First-principles data

Formula	Space group	Case	Method	Remark	Result
Br4 N4 Nb3 Ta1	P3m1	-	SevenNet-l3i5 (machine-learned potential)	doubtful: it includes the strain energy of another functional's geometry	heat of formation -0.52 eV atom⁻¹
Y2Sc3N5	C2/m	(100) surface, 14.3 Å film	DFT (PBE)	-	surface energy γ 2.85 J m⁻²
Fe1 Ga2 Hf6	P$\bar{6}$2m	V$_{Ga}^{×}$, 27 atoms/cell	DFT-LDA	-	near-Fermi-level density of states (DOS, window half-width ≈ 0.4 eV) 1.065 states/eV per atom
rock-salt yttrium bismuthide(110)	Fm$\bar{3}$m	t$_{film}$ = 6.6 Å	vdW-DF-cx	-	work function φ 3.56 eV